Computed values

Calculations on one H2O molecule in amorphous SiO2 of low density with r2SCAN+rVV10 (remark: not checked against measurements; the glass is a bond-switching model) yield an incorporation energy at the lowest-energy site (relative to the isolated gas species, negative if bound, median of 5 supercells) of -0.50 eV and an energy of solution from the free gas into the most stable site, zero-point energy included (negative if bound, median of 5 simulation cells) of -0.43 eV.

With r2SCAN with semicore states, we obtain for amorphous InGaZnO4 quenched at 270 K/ps (free of defects) (remark: such values missed their lab check; a learned potential made the glass) a mean size of the quadrupole coupling C_Q of ⁶⁷Zn (highest of 8 quenched samples) of 27.4 MHz, a scatter (1σ) of the mean size of the quadrupole coupling C_Q of ⁶⁷Zn (over 8 quenched samples) of 2.5 MHz, a mean size of the quadrupole coupling C_Q of ⁷¹Ga (mean over 8 quenched samples) of 18.2 MHz, a mean size of the quadrupole coupling C_Q of ⁷¹Ga (lowest of 8 quenched samples) of 16.6 MHz, a mean size of the quadrupole coupling C_Q of ⁷¹Ga (highest of 8 quenched samples) of 20.8 MHz and a scatter (1σ) of the mean size of the quadrupole coupling C_Q of ⁷¹Ga (over 8 quenched samples) of 1.2 MHz.

Calculations on the reaction AlH* → Al* + H* on Cu(111) with RPBE//rev-vdW-DF2 yield a forward activation barrier from the adsorbed reactant of 0.71 eV.

Calculations on the first reaction intermediate formed when NH3 breaks the Si-O bond of Si(OH)F2-OSiH3 (a model cluster for SiO2) in water (3 further explicit waters, etchant at 1 mol/L, associative path; at this point: adduct) with B3LYP-D4/C-PCM yield a silicon–oxygen separation along the bond to the leaving group of 1.652 Å, a new-bond length d(Si–N) of 1.955 Å and a new bond–leaving group bond angle of 88 °.